Q: What does transition-state theory on RPBE//r2SCAN+rVV10 give for the reaction SiCl3* → SiCl2* + Cl* (decomposition of an adsorbed fragment; the group's Cl moves to a surface Si atom that is two bonds from its site, and its Si atom bonds to a surface Ge atom that is two bonds from its site) at the two atoms of one dimer (Si-SiCl3 and Si-Cl) on otherwise clean Si0.5Ge0.5(001)-(2×1) coherently strained to Si (−2.0% strain) (2.36 nm² cell) (remark: r2SCAN+rVV10 missed its lab check on barriers; a state with two lone dangling bonds may have a lower, spin-polarized form; one random arrangement of the alloy; the reference surface relaxed to a lower form)?
A: The log10 of the rate coefficient for crossing the barrier, in s⁻¹, at 400 °C is 7.9, the log10 of the rate coefficient for crossing the barrier, in s⁻¹, at 600 °C is 9.1, the log10 of the rate coefficient for crossing the barrier, in s⁻¹, at 800 °C is 9.9 and the log10 of the rate coefficient for crossing the barrier, in s⁻¹, at 1000 °C is 10.4.

Task: estimate the transition-state theory on RPBE//r2SCAN+rVV10 result for the reaction O-SiH3* + H2O + H2O → O-SiH2(OH)* + H2 + H2O (co-reactant's ligand exchange; following O-H* + SiH3(NiPr2) → O-SiH3* + HNiPr2; the grafted Si is bonded to one O of the surface) on hydroxylated α-cristobalite SiO2(101) with 4.9 single silanols per nm² (1.63 nm² cell) (remark: r2SCAN+rVV10 missed its lab check on barriers; a higher saddle may lie on the way).
Answer: log10 k_ads→TS (k in s⁻¹) at 100 °C -6.2, log10 k_ads→TS (k in s⁻¹) at 200 °C -2.5, log10 k_ads→TS (k in s⁻¹) at 300 °C -0.2 and log10 k_ads→TS (k in s⁻¹) at 400 °C 1.4

Q: What does transition-state theory on r2SCAN+rVV10 give for the reaction Cl* + H* → HCl(g) (recombinative desorption) at facing atoms of two dimer rows (Si-Cl and Si-H) on otherwise unpassivated Si(001)-(2×1) (2.36 nm² cell) (remark: this method missed its lab check on barriers; a spin crossing wasn't calculated; a state with two lone dangling bonds may have a lower, spin-polarized form; the products lie above the transition state)?
A: The log10 of the rate coefficient for crossing the barrier, in s⁻¹, at 400 °C is -3.4, the log10 of the rate coefficient for crossing the barrier, in s⁻¹, at 600 °C is 0.5, the log10 of the rate coefficient for crossing the barrier, in s⁻¹, at 800 °C is 3.0 and the log10 of the rate coefficient for crossing the barrier, in s⁻¹, at 1000 °C is 4.7.

Task: estimate the transition-state theory on HSE06-D3(BJ)//r2SCAN+rVV10 with a ωB97M-V cluster correction result for the etch step (*N)2SnF2 + HCl(g) → (*N)SnClF2 + *NH (HCl breaking the Sn-N back bond; once the site has reacted with 1 HF; Sn in place of the reacting Si atom; the site also has a dative bond to *NH2) on β-Si3N4(0001) with 6.0 NH2 and 6.0 NH per nm² (1.50 nm² cell) (remark: r2SCAN+rVV10 missed its lab check on barriers; a higher saddle may lie on the way; a lower adsorbed state, with the proton already passed, may exist; a proton is already shared or passed in the adsorbed state).
Answer: log10 of the elementary-step rate constant in s⁻¹ from the adsorbed state at T = 25 °C -35.1, log10 of the elementary-step rate constant in s⁻¹ from the adsorbed state at T = 250 °C -14.7 and log10 of the elementary-step rate constant in s⁻¹ from the adsorbed state at T = 600 °C -3.7